Formula & Symmetry & Case & Functional & Remark & Result \\
\hline
a-SiO$_2$ with 4.1 surface OH sites per nm² & - & band of the antisymmetric Si-O stretch of O bonded to two Si (mixed with the Si-O stretch of OH bonded to Si; the lower in wavenumber of 2 such; one mode per cell) at the reacting site after the step O-H* + O-SiMe2(NMe2)* → (O)2SiMe2* + HNMe2 (earlier: SiMe2(NMe2)2 binds at O-H and loses NMe2 as HNMe2), 1.5 nm² cell & rev-vdW-DF2 & such values missed their lab check in r2SCAN+rVV10; one small patch, and a learned potential made the glass; the product may have lower forms & harmonic vibrational wavenumber ν̃ 913 cm⁻¹ \\
bare Si(001)-2×1 & - & band of the scissor of SiH2 bonded to two Ge (one mode per cell) at the reacting site after the step SiH2(g) → SiH2* (at neighbouring atoms of two dimers in one row (bare Ge and bare Ge)), 2.4 nm² cell & r²SCAN+rVV10 & the product may have lower forms & harmonic vibrational wavenumber ν̃ 908 cm⁻¹; harmonic wavenumber with deuterium substituted for hydrogen 657 cm⁻¹ \\
Ge(100)-(2×1) with the dangling bond of each dimer atom saturated by Cl & - & band of the Ge-Cl stretch of Cl bonded to Ge (mixed with the motion of the slab's own bonds; 8 modes per cell), 1.3 nm² cell & rev-vdW-DF2 & - & intensity-weighted harmonic frequency ΣI_iω_i/ΣI_i 396 cm⁻¹ \\
α-alumina & - & C-C pair (C$_{Al}$–C$_{Al}$), charge +2, Ci symmetry, local vibrational mode: the 6th highest of 6, mostly of atoms other than the defect's C and C & r2SCAN meta-GGA & its lab check passed, but had no case like this & ω$_{harm}$ 1037 cm⁻¹; ω$_{harm}$ (both defect ¹²C → ¹³C) 1036 cm⁻¹ \\
β-Si$_3$N$_4$(0001) covered with NH$_2$ (6.0 nm⁻²) and NH (6.0 nm⁻²) & - & band of the bend of NH bonded to two Si (one mode per cell) at the reacting site before the step N-MoF5* + NH3 → N-MoF4(NH2)* + HF (earlier: MoF6 binds at N-H and loses F as HF; one surface proton had also moved), 1.5 nm² cell & r²SCAN+rVV10 & such values missed their lab check in r2SCAN+rVV10 & harmonic vibrational wavenumber ν̃ 1227 cm⁻¹; harmonic wavenumber with deuterium substituted for hydrogen 1025 cm⁻¹ \\
4H-SiC & P63mc & interstitial H next to interstitial H, 4H polytype, charge 0, C3v symmetry, local vibrational mode: the highest of 3, mainly a stretch of H-H & HSE06 at r²SCAN's lattice & - & ω$_{harm}$ 4123 cm⁻¹ \\
monoclinic hafnium oxide & - & S-In pair (S$_{O}$–In$_{Hf}$), charge +3, at a 4-fold site of O, C1 symmetry, local vibrational mode: the highest of 2, mainly a stretch of O-S & RPBE at r²SCAN's lattice & its lab check passed, but had no case like this; may lie within the host's longitudinal optical band & ω$_{harm}$ 836 cm⁻¹ \\
wurtzite gallium nitride & - & F interstitial (F$_{i}$), charge -1, C3v symmetry, local vibrational mode: the 2nd highest of 4 found about its light atoms, mostly of atoms other than the defect's F, 2-fold degenerate & PBEsol at r²SCAN's lattice & further local modes may be missing & ω$_{harm}$ 773 cm⁻¹ \\
zinc-blende Si$_{0.5}$Ge$_{0.5}$ & - & B interstitial (B$_{i}$), an ordered alloy, charge -1, Cs symmetry, local vibrational mode: the 5th highest of 5 found about its light atoms, in a phonon gap & r2SCAN meta-GGA & its lab check passed, but had no case like this; the defect has a further local mode, which wasn't calculated; may depend on the cell's size and k-points & ω$_{harm}$ 270 cm⁻¹; ω$_{harm}$ (defect B: ¹¹B → ¹⁰B) 272 cm⁻¹; ω$_{harm}$ (²⁸Si → ³⁰Si at one Si 2.06 Å from defect B) 267 cm⁻¹ \\